Formula  Space group  Case  Theory  Remark  Result
Pb3O4  P42/mbc  As substituting for O (site 1 of 2), 1 in 16  PBEsol  -  cell spin magnetic moment 0.926 μB; maximum atom-resolved spin moment 0.304 μB
scheelite-type lutetium vanadate  I41/a  La(V), dopant: La, 25%  r2SCAN  -  cell spin magnetic moment 2 μB; maximum atom-resolved spin moment 0.680 μB
BiLaRb2Se4  P2/m  Zn(Bi), substituted fraction x = 1/4  LDA  -  cell spin magnetic moment 1 μB; maximum atom-resolved spin moment 0.442 μB
In2ScNaCl6  R3  Cd(In) (site 2 of 2), substituted fraction x = 1/8  r2SCAN+rVV10  -  cell spin magnetic moment 1 μB; maximum atom-resolved spin moment 0.489 μB
SrSiO3  Pm-3m  Hf substituting for Sr, 1 in 8  TM  doubtful  cell spin magnetic moment 0.222 μB; maximum atom-resolved spin moment 0.023 μB
HfCuKS3  Cmcm  neutral Cu(Hf), 36-atom supercell  AM05  doubtful: the moment doesn't fit the electron count, so bands are partly filled on this k-mesh  cell spin magnetic moment 0.606 μB; maximum atom-resolved spin moment 0.143 μB
NiTe2V2O10  P-1  neutral Va(O) (next to 1 Ni and 2 Te), 30-atom supercell  MS1  -  cell spin magnetic moment 4 μB; maximum atom-resolved spin moment 1.633 μB
MoFr2OCl5  I4mm  neutral Cl(i), 36-atom supercell  HSE06  doubtful  cell spin magnetic moment 5 μB
ordered W0.75Mo0.25S0.25Se1.75  Pm  Bi(Se) (site 6 of 7), substituted fraction x = 1/14  LDA  doubtful  cell spin magnetic moment 0.007 μB; maximum atom-resolved spin moment 0.001 μB
WBa2O5  Pnma  vanadium substitutional on W, substituted fraction x = 1/4  PBEsol  -  cell spin magnetic moment 1 μB; maximum atom-resolved spin moment 0.244 μB
Ba4Bi2O  P21/m  neutral O vacancy, 28-atom cell  PBEsol  doubtful  cell spin magnetic moment 0.250 μB; maximum atom-resolved spin moment 0.038 μB
monoclinic aluminium niobate  -  Se(Al), substituted fraction x = 1/6  PBEsol  -  cell spin magnetic moment 1 μB; maximum atom-resolved spin moment 0.156 μB
AlScY2O6  C2/m  Cl(O) (3-fold site), substituted fraction x = 1/36  mBEEF  -  cell spin magnetic moment 1 μB; maximum atom-resolved spin moment 0.215 μB
NbGe2  P3212  Mn substituting for Nb, 1 in 9  HISS  doubtful  cell spin magnetic moment 3.978 μB
B3 beryllium telluride  -  Pd(Be), substituted fraction x = 1/27  r2SCAN  doubtful  cell spin magnetic moment 2 μB
Y2Sc3InN6  Pm  neutral Y vacancy (site 1 of 2), 24-atom cell  optB86b-vdW  doubtful: the moment doesn't fit the electron count, so bands are partly filled on this k-mesh  cell spin magnetic moment 0.615 μB; maximum atom-resolved spin moment 0.101 μB
ordered Mg0.125Zn0.875O  R3m  Ni(Zn) (site 4 of 7), substituted fraction x = 1/21  r2SCAN+rVV10  -  cell spin magnetic moment 2 μB; maximum atom-resolved spin moment 1.634 μB
Ti5Se4  I4/m  Fe(Ti) (12-fold site), substituted fraction x = 1/15  HSE06  doubtful: the run may have ended in a false, metastable or unconverged electronic or spin state  cell spin magnetic moment 1.964 μB
CuNaCsP  P21/m  Sn(P), substituted fraction x = 1/8  r2SCAN+rVV10  -  cell spin magnetic moment 0.996 μB; maximum atom-resolved spin moment 0.133 μB
Mg4P6N12S  I-43m  Ag substituting for Mg, 12.5% Ag  DD-RSH-CAM  -  cell spin magnetic moment 1 μB; maximum atom-resolved spin moment 0.285 μB
Mn2Sr2OSe2F2  I4/mmm  S(Se), substituted fraction x = 1/8  SOGGA  -  cell spin magnetic moment 0.000 μB; maximum atom-resolved spin moment 4.154 μB
GeBi2Te4  R-3m  Pt(Ge), substituted fraction x = 1/4  PBEsol+SOC  -  cell spin magnetic moment 0.022 μB; maximum atom-resolved spin moment 0.000 μB
AuCa2O2Br  R-3m  neutral Vac(Au), 24-atom supercell  LDA  -  cell spin magnetic moment 0.988 μB; maximum atom-resolved spin moment 0.237 μB
Cs2PbSbH  P21/m  Sn substituting for Sb, 1 in 8  HSE06  -  cell spin magnetic moment 1 μB; maximum atom-resolved spin moment 0.364 μB
Fe-langasite Fe3Sr3Si2SbO14  -  Zn(Fe), substituted fraction x = 1/6  r2SCAN  not the ground state  cell spin magnetic moment 24 μB; maximum atom-resolved spin moment 3.906 μB
CrPO5  Cc  neutral P(Cr), 28-atom supercell  mBEEF  -  cell spin magnetic moment 3 μB; maximum atom-resolved spin moment 1.272 μB
calcite-type AlBO3  R-3c  Ni substituting for Al, 1 in 8  PBEsol  -  cell spin magnetic moment 0.999 μB; maximum atom-resolved spin moment 0.771 μB
MnBa2S3  Pnma  Al(Mn), dopant: Al, 12.5%  WC  not the ground state  cell spin magnetic moment 34 μB; maximum atom-resolved spin moment 4.403 μB
Al6C3N2  R-3m  P(C) (4-fold site), substituted fraction x = 1/12  PBEsol  doubtful  cell spin magnetic moment 0.117 μB; maximum atom-resolved spin moment 0.002 μB
VMo2WTe8  P-6m2  Nb(W), substituted fraction x = 1/4  rVV10  doubtful: the moment doesn't fit the electron count, so bands are partly filled on this k-mesh  cell spin magnetic moment 4.118 μB; maximum atom-resolved spin moment 1.038 μB
CrLiRbO4  P31c  F(O) (5-fold site), dopant: F, 12.5%  HSE06  -  cell spin magnetic moment 1 μB
CrAgSrSe3  P21/m  Cu(Ag), substituted fraction x = 1/4  r2SCAN  -  cell spin magnetic moment 12 μB; maximum atom-resolved spin moment 3.096 μB